Simulation summary

[DFT (LDA)] C10H10AgN2S8 (space group #2): density of states within about 0.4 eV of the Fermi level = 0.168 states/eV per atom
[GFN1-xTB (tight binding)] ZrNb3Se8 (space group #166) (remark: doubtful: it relaxed to a cell whose proportions differ from the given one's by over 8%): density of states within about 0.4 eV of the Fermi level = 1.067 states/eV per atom
[DFT (PBEsol)] Ag10Au2In3Ga (space group #47), on the lattice of Ag10Au2In3Bi (remark: doubtful): density of states within about 0.4 eV of the Fermi level = 0.362 states/eV per atom
[WC] Cu2ZnGaTe4 (space group #42): density of states within about 0.4 eV of the Fermi level = 0.423 states/eV per atom
[WC] NiCu3Al8 (space group #21), at 12 GPa: density of states within about 0.4 eV of the Fermi level = 0.350 states/eV per atom
[DFT (r2SCAN)] Ni2AuIn (space group #131): density of states within about 0.4 eV of the Fermi level = 0.618 states/eV per atom, energy relative to the Fm-3m order = 40.98 meV/atom
[DFT (PBEsol)] Re3MoS4Te4 (space group #160): density of states within about 0.4 eV of the Fermi level = 0.302 states/eV per atom
[hybrid DFT (HSE06)] Sn9Si2C (space group #156), -2.4% uniaxial strain along [1-100]: density of states within about 0.4 eV of the Fermi level = 0.135 states/eV per atom
[r²SCAN+rVV10] Ti2VMoSe8 (space group Cm): density of states within about 0.4 eV of the Fermi level = 0.460 states/eV per atom, spin polarisation near the Fermi level = 27.69 %, largest spin moment on one atom = 1.087 μB
[DFT (r2SCAN)] CaCoRuGe2 (space group #22), I-4m2 order: density of states within about 0.4 eV of the Fermi level = 0.516 states/eV per atom
[DFT (r2SCAN)] Hf4TiNbN6 (space group P3m1), +3.6% shear strain between [0001] and [1-100]: density of states within about 0.4 eV of the Fermi level = 0.325 states/eV per atom, energy relative to the unstrained cell = 9.768 meV/atom, shear stress = 7.867 GPa
[DFT (r2SCAN)] In3Ga4NAs6 (space group #160): density of states within about 0.4 eV of the Fermi level = 0.085 states/eV per atom